DFT results

* LaNiOP (P4/nmm), geometry optimized at the r²SCAN level: DFT (r2SCAN) product ρλ of resistivity and mean free path (constant mean free path, along a) 11.4 ×10⁻¹⁶ Ω m², product ρλ of resistivity and mean free path (constant mean free path, along c) 1770 ×10⁻¹⁶ Ω m², product ρλ of resistivity and mean free path (constant mean free path, from the conductivity's mean over directions) 17.1 ×10⁻¹⁶ Ω m²
* β-BiPd, r2SCAN-relaxed structure, b < a < c: DFT-PBEsol product ρλ of resistivity and mean free path (constant mean free path, along a) 14.6 ×10⁻¹⁶ Ω m², product ρλ of resistivity and mean free path (constant mean free path, along b) 14.3 ×10⁻¹⁶ Ω m², product ρλ of resistivity and mean free path (constant mean free path, along c) 15.6 ×10⁻¹⁶ Ω m², product ρλ of resistivity and mean free path (constant mean free path, from the conductivity's mean over directions) 14.8 ×10⁻¹⁶ Ω m²
* AsCaPt (I4_1md), geometry optimized at the r²SCAN level: DFT (r2SCAN) product ρλ of resistivity and mean free path (constant mean free path, along a) 19.4 ×10⁻¹⁶ Ω m², product ρλ of resistivity and mean free path (constant mean free path, along c) 47.4 ×10⁻¹⁶ Ω m², product ρλ of resistivity and mean free path (constant mean free path, from the conductivity's mean over directions) 24.1 ×10⁻¹⁶ Ω m²
* ullmannite-type PdSSb, geometry optimized at the r²SCAN level: DFT-PBEsol product ρλ of resistivity and mean free path (constant mean free path) 30.0 ×10⁻¹⁶ Ω m²
* pyrite-type rhodium ditelluride, geometry optimized at the r²SCAN level: DFT-PBEsol product ρλ of resistivity and mean free path (constant mean free path) 14.6 ×10⁻¹⁶ Ω m²
* LiPt (P-6m2): TASK (remark: not checked against measurements) product ρλ of resistivity and mean free path (constant mean free path, along a) 7.03 ×10⁻¹⁶ Ω m², product ρλ of resistivity and mean free path (constant mean free path, along c) 40.0 ×10⁻¹⁶ Ω m², product ρλ of resistivity and mean free path (constant mean free path, averaged over directions) 9.69 ×10⁻¹⁶ Ω m²
* TaPt3 (Pmmn), r2SCAN structure, axes a < c < b: LAK product ρλ of resistivity and mean free path (constant mean free path, along a) 12.9 ×10⁻¹⁶ Ω m², product ρλ of resistivity and mean free path (constant mean free path, along b) 13.2 ×10⁻¹⁶ Ω m², product ρλ of resistivity and mean free path (constant mean free path, along c) 29.9 ×10⁻¹⁶ Ω m², product ρλ of resistivity and mean free path (constant mean free path, from the conductivity's mean over directions) 16.1 ×10⁻¹⁶ Ω m²
* Y3Ge4 (Cmcm), r2SCAN structure, axes a < b < c: DFT-PBEsol product ρλ of resistivity and mean free path (constant mean free path, along a) 23.6 ×10⁻¹⁶ Ω m², product ρλ of resistivity and mean free path (constant mean free path, along b) 37.6 ×10⁻¹⁶ Ω m², product ρλ of resistivity and mean free path (constant mean free path, along c) 26.8 ×10⁻¹⁶ Ω m², product ρλ of resistivity and mean free path (constant mean free path, from the conductivity's mean over directions) 28.2 ×10⁻¹⁶ Ω m²
* maslovite (BiPtTe), geometry optimized at the r²SCAN level: DFT-PBEsol (remark: without dispersion, so weakly bound layers or chains may lie too far apart) product ρλ of resistivity and mean free path (constant mean free path) 19.2 ×10⁻¹⁶ Ω m²
* cubic Laves phase Al2Lu: hybrid DFT (HSE06) (remark: not checked against measurements) product ρλ of resistivity and mean free path (constant mean free path) 14.4 ×10⁻¹⁶ Ω m²
* Pt9Cu3B5 (P-62m), r2SCAN structure: LAK product ρλ of resistivity and mean free path (constant mean free path, along a) 58.8 ×10⁻¹⁶ Ω m², product ρλ of resistivity and mean free path (constant mean free path, along c) 11.5 ×10⁻¹⁶ Ω m², product ρλ of resistivity and mean free path (constant mean free path, from the conductivity's mean over directions) 24.9 ×10⁻¹⁶ Ω m²
* Cd3In (Pm-3m): r²SCAN + spin-orbit coupling (remark: not checked against measurements; the phonons aren't converged; the lattice has imaginary phonons at 295 K in one or more functionals) product ρλ of resistivity and mean free path (constant mean free path) 8.67 ×10⁻¹⁶ Ω m²
* full-Heusler GaNi2Zr, geometry optimized at the r²SCAN level: hybrid DFT (HSE06) (remark: the lattice has imaginary phonons at 295 K in one or more functionals) product ρλ of resistivity and mean free path (constant mean free path) 10.9 ×10⁻¹⁶ Ω m²
* tetragonal dimolybdenum nitride, geometry optimized at the r²SCAN level: hybrid DFT (HSE06) (remark: the lattice has imaginary phonons at 295 K in one or more functionals) product ρλ of resistivity and mean free path (constant mean free path, along a) 8.22 ×10⁻¹⁶ Ω m², product ρλ of resistivity and mean free path (constant mean free path, along c) 8.99 ×10⁻¹⁶ Ω m², product ρλ of resistivity and mean free path (constant mean free path, from the conductivity's mean over directions) 8.46 ×10⁻¹⁶ Ω m²
* epsilon-HfH2 (I4/mmm), r2SCAN structure: DFT-PBEsol product ρλ of resistivity and mean free path (constant mean free path, along a) 18.8 ×10⁻¹⁶ Ω m², product ρλ of resistivity and mean free path (constant mean free path, along c) 17.5 ×10⁻¹⁶ Ω m², product ρλ of resistivity and mean free path (constant mean free path, from the conductivity's mean over directions) 18.4 ×10⁻¹⁶ Ω m²
* LiAg2Al (Fm-3m): RPBE (remark: not checked against measurements) product ρλ of resistivity and mean free path (constant mean free path) 9.10 ×10⁻¹⁶ Ω m²